First-principles data

crystal, symmetry, method, result
NpSn3, No. 221, DFT (r2SCAN), mean Bader basin volume (Np) 22.9 Å³; mean Bader basin volume (Sn) 26.6 Å³
Mg3Ru2CuSn3, P-62m, DFT (r2SCAN), mean Bader basin volume (Mg) 5.8 Å³; mean Bader basin volume (Ru) 23.0 Å³; mean Bader basin volume (Cu) 22.9 Å³; mean Bader basin volume (Sn) 23.5 Å³
Na2(OH)I, No. 11, DFT (r2SCAN), mean Bader basin volume (Na) 9.6 Å³; mean Bader basin volume (O) 21.1 Å³; mean Bader basin volume (H) 3.0 Å³; mean Bader basin volume (I) 53.2 Å³
YScNi2Al, No. 44, DFT (r2SCAN), mean Bader basin volume (Y) 15.5 Å³; mean Bader basin volume (Sc) 12.2 Å³; mean Bader basin volume (Ni) 21.8 Å³; mean Bader basin volume (Al) 15.6 Å³
Li4ScUO6, No. 5, r²SCAN+U, mean Bader basin volume (Li) 3.3 Å³; mean Bader basin volume (Sc) 8.2 Å³; mean Bader basin volume (U) 15.0 Å³; mean Bader basin volume (O) 15.3 Å³
LaIrF6, No. 163, DFT (r2SCAN), mean Bader basin volume (La) 19.5 Å³; mean Bader basin volume (Ir) 14.0 Å³; mean Bader basin volume (F) 15.4 Å³
Au2AgSb, No. 26, DFT (r2SCAN), mean Bader basin volume (Au) 20.7 Å³; mean Bader basin volume (Ag) 17.3 Å³; mean Bader basin volume (Sb) 21.3 Å³
Ba2NiFe10Sn2O22, No. 164, r²SCAN+U, mean Bader basin volume (Ba) 23.0 Å³; mean Bader basin volume (Ni) 8.3 Å³; mean Bader basin volume (Fe) 8.2 Å³; mean Bader basin volume (Sn) 9.9 Å³; mean Bader basin volume (O) 12.8 Å³
Pr2Bi, No. 139, r²SCAN+rVV10, mean Bader basin volume (Pr) 27.2 Å³; mean Bader basin volume (Bi) 43.3 Å³
Ba3Sn2P4, P21/c, r²SCAN+rVV10, mean Bader basin volume (Ba) 28.6 Å³; mean Bader basin volume (Sn) 24.2 Å³; mean Bader basin volume (P) 35.5 Å³
MgNb2Ir3Sb3, No. 9, DFT (r2SCAN), mean Bader basin volume (Mg) 5.8 Å³; mean Bader basin volume (Nb) 14.7 Å³; mean Bader basin volume (Ir) 24.8 Å³; mean Bader basin volume (Sb) 23.4 Å³
NaLiSnO3, No. 12, DFT (r2SCAN), mean Bader basin volume (Na) 7.5 Å³; mean Bader basin volume (Li) 3.3 Å³; mean Bader basin volume (Sn) 10.0 Å³; mean Bader basin volume (O) 15.1 Å³
Ba2CuAu3Sn4, No. 115, DFT (r2SCAN), mean Bader basin volume (Ba) 26.9 Å³; mean Bader basin volume (Cu) 18.8 Å³; mean Bader basin volume (Au) 28.1 Å³; mean Bader basin volume (Sn) 25.0 Å³
Y2Ni3PtGa4, No. 115, DFT (r2SCAN), mean Bader basin volume (Y) 15.2 Å³; mean Bader basin volume (Ni) 16.0 Å³; mean Bader basin volume (Pt) 23.1 Å³; mean Bader basin volume (Ga) 15.7 Å³
La11Mn3C18, No. 148, DFT (r2SCAN), mean Bader basin volume (La) 21.5 Å³; mean Bader basin volume (Mn) 16.6 Å³; mean Bader basin volume (C) 13.8 Å³
Ti2Mn3Ru, P63/mmc, DFT (r2SCAN), mean Bader basin volume (Ti) 11.0 Å³; mean Bader basin volume (Mn) 14.0 Å³; mean Bader basin volume (Ru) 20.9 Å³
Y6RuAg5, Cmmm, DFT (r2SCAN), mean Bader basin volume (Y) 16.7 Å³; mean Bader basin volume (Ru) 31.3 Å³; mean Bader basin volume (Ag) 29.1 Å³
CaAg4Au4, I4/mmm, DFT (r2SCAN), mean Bader basin volume (Ca) 11.8 Å³; mean Bader basin volume (Ag) 17.1 Å³; mean Bader basin volume (Au) 21.3 Å³
TiTaAlC, No. 164, DFT (r2SCAN), mean Bader basin volume (Ti) 10.0 Å³; mean Bader basin volume (Ta) 15.3 Å³; mean Bader basin volume (Al) 19.1 Å³; mean Bader basin volume (C) 11.9 Å³
KPb2MoF8, P2/m, r²SCAN+U, mean Bader basin volume (K) 18.5 Å³; mean Bader basin volume (Pb) 21.6 Å³; mean Bader basin volume (Mo) 13.1 Å³; mean Bader basin volume (F) 14.8 Å³
MgZrPtAg, No. 216, DFT (r2SCAN), mean Bader basin volume (Mg) 5.7 Å³; mean Bader basin volume (Zr) 13.9 Å³; mean Bader basin volume (Pt) 29.6 Å³; mean Bader basin volume (Ag) 22.6 Å³
Y2Pt9Al16, No. 71, DFT (r2SCAN), mean Bader basin volume (Y) 16.1 Å³; mean Bader basin volume (Pt) 34.1 Å³; mean Bader basin volume (Al) 6.7 Å³
Y2Ir7B3, No. 191, DFT (r2SCAN), mean Bader basin volume (Y) 14.1 Å³; mean Bader basin volume (Ir) 17.9 Å³; mean Bader basin volume (B) 6.5 Å³
Sr2CaWN4, No. 31, DFT (r2SCAN), mean Bader basin volume (Sr) 19.3 Å³; mean Bader basin volume (Ca) 14.3 Å³; mean Bader basin volume (W) 13.2 Å³; mean Bader basin volume (N) 20.5 Å³